DFT results

1. Sc₂CrH₆ [Fm3̄m, #225], Mo incorporated on the Cr sublattice, substituted fraction x = 1/4: DFT (r2SCAN) lattice constant a 6.599 Å, mean distance from the doped site to its 6 nearest neighbours 1.797 Å, change in volume per atom 2.747 %
2. Ag₂CdSiS₃Se [Cm, #8]: HISS+SOC computed smallest direct gap 2.462 eV, hole mass (harmonic mean over directions) 0.931 m_e
3. SrLa₅Au₆(010) slab [Cmmm, #65], 7.9 Å slab: hybrid DFT (HSE06) density of states within about 0.2 eV of the Fermi level 0.731 states/eV per atom
4. CdZnPb2As4 [I-4]: PBEsol+D3(BJ) (remark: doubtful: it includes the strain energy of another functional's geometry) formation energy 0.13 eV per atom
5. Rb2NaNbOF5 [I4mm], S substituting for F (4-fold site), 1 in 20: hybrid DFT (HSE06) (remark: doubtful: the average over energy may be far from the value at the Fermi level itself, and can even change the other way) density of states within about 0.4 eV of the Fermi level 0.256 states/eV per atom
6. ZrPd₆Bi [P4/mmm, #123]: DFT (r2SCAN) density of states within about 0.4 eV of the Fermi level 0.410 states/eV per atom
7. Co2AgCu [I4/mmm]: DFT (r2SCAN) density of states within about 0.4 eV of the Fermi level 0.564 states/eV per atom, spin polarisation near the Fermi level -52.35 %, largest spin moment on one atom 2.026 μB
8. ordered In₀.₂Al₀.₈P₀.₄As₀.₆ [Cm, #8]: DFT (r2SCAN) formation energy -0.61 eV per atom
9. CdSnAsSb(010) slab [Cc, #9], 4.5 Å slab: PET-MAD-S 1.6+D3(BJ) (machine-learned potential) surface energy 0.55 J/m²
10. Ag₂Au₆Ga₂Sb [Cm, #8]: DFT-LDA formation energy -0.06 eV per atom
11. CaNi₂O₅ [Pmmn, #59]: PET-OMat-S (machine-learned potential) shear modulus (Hill average) 30.93 GPa, Young's modulus (Hill average) 80.61 GPa, Poisson's ratio (Hill average) 0.303, longitudinal speed of sound in a polycrystal 5.494 km/s, transverse speed of sound in a polycrystal 2.919 km/s, elastic Debye temperature 407.0 K
12. VMnGa [I4mm, #107], neutral vacant Ga site, 27-atom supercell, elemental reference states: hybrid DFT (HSE06) (remark: doubtful: it includes the strain energy of another functional's geometry) formation energy 2.32 eV